With r²SCAN, we obtain for CrNi3 [P6_3/mmc, No. 194] an a of 4.985 Å and a c-axis length of 4.068 Å.